Simulation summary

Task: estimate the r²SCAN result for YNi$_{2}$Al (R$\bar{3}$m).
Answer: shortest Ni–Al distance 2.42 Å and shortest Y–Ni distance 2.73 Å

Task: estimate the r²SCAN result for SrHfPt2Al (I-4m2).
Answer: shortest Hf–Pt distance 2.65 Å, shortest Pt–Al distance 2.65 Å and shortest Sr–Pt distance 3.33 Å

Q: What does r2SCAN+U+rVV10 give for LiSrMnCl6 (C2)?
A: The shortest Mn–Cl distance is 2.32 Å, the shortest Li–Cl distance is 2.40 Å and the shortest Sr–Cl distance is 2.83 Å.

Q: What does r2SCAN+rVV10 give for TlMnScSe$_{3}$ (Cmcm)?
A: The shortest Mn–Se distance is 2.45 Å, the shortest Sc–Se distance is 2.73 Å and the shortest Tl–Se distance is 3.29 Å.

Q: What does r²SCAN give for Ta$_{3}$AlC (Cmcm)?
A: The shortest Ta–C distance is 2.18 Å and the shortest Ta–Al distance is 2.71 Å.

Task: estimate the r2SCAN+rVV10 result for monoclinic C15H10AgN5O4 (P2_1).
Answer: shortest Ag–N distance 2.16 Å

Q: What does r²SCAN give for Sr$_{3}$Ca$_{12}$Al (P4/mmm)?
A: The shortest Ca–Al distance is 3.50 Å, the shortest Ca–Ca distance is 3.50 Å and the shortest Sr–Ca distance is 3.96 Å.

Task: estimate the r2SCAN+rVV10 result for CuInZrTeSe$_{2}$ (Cmcm).
Answer: shortest Cu–Se distance 2.41 Å, shortest Cu–Te distance 2.59 Å, shortest Zr–Se distance 2.73 Å and shortest In–Se distance 3.18 Å

Q: What does r²SCAN give for MgTiNi (P4/nmm)?
A: The shortest Ti–Ni distance is 2.52 Å and the shortest Mg–Ni distance is 2.72 Å.

Task: estimate the r²SCAN result for WPt$_{8}$Zn$_{2}$ (C2/m).
Answer: shortest Pt–Zn distance 2.66 Å, shortest W–Pt distance 2.72 Å and shortest Pt–Pt distance 2.73 Å

Q: What does r²SCAN give for Sr$_{2}$RhIrAl$_{4}$ (Amm2)?
A: The shortest Ir–Al distance is 2.53 Å, the shortest Rh–Al distance is 2.53 Å, the shortest Sr–Rh distance is 3.05 Å and the shortest Sr–Ir distance is 3.07 Å.

Q: What does r²SCAN give for SrCa$_{2}$V$_{2}$O$_{8}$ (R$\bar{3}$m)?
A: The shortest V–O distance is 1.70 Å, the shortest Ca–O distance is 2.29 Å and the shortest Sr–O distance is 2.55 Å.

Task: estimate the r2SCAN+rVV10 result for Na$_{2}$Ba$_{3}$PaS$_{6}$ (C2/m).
Answer: shortest Pa–S distance 2.78 Å, shortest Na–S distance 2.99 Å and shortest Ba–S distance 3.08 Å

Task: estimate the r²SCAN result for CaGa4 (C2/m).
Answer: shortest Ga–Ga distance 2.46 Å and shortest Ca–Ga distance 3.22 Å

Q: What does r²SCAN give for GdBiF$_{6}$ (Amm2)?
A: The shortest Bi–F distance is 2.27 Å and the shortest Gd–F distance is 2.34 Å.

Task: estimate the r²SCAN result for La$_{3}$RuAg (P$\bar{1}$).
Answer: shortest La–Ru distance 2.61 Å and shortest Ag–Ag distance 2.88 Å